Calculated properties

1. two-step (AB) thermal ALD of W on single-crystal W(110), A = WBr5, B = O2, doses: 10 Pa for 2 s then 100 Pa for 10 s, with 5 s purges: a mean-field microkinetic model on RPBE//rev-vdW-DF2 (worse than guessing on published processes) (remark: this model missed its lab check; saturation is unsure, as dense layers rebuild the surface; no growth of W, with solid WO3 favoured; that may be false, as this functional puts deposition too far uphill) net GPC (W, 100 °C) 0.00 atoms/nm², net GPC (W, 200 °C) 0.00 atoms/nm², net GPC (W, 400 °C) 0.00 atoms/nm²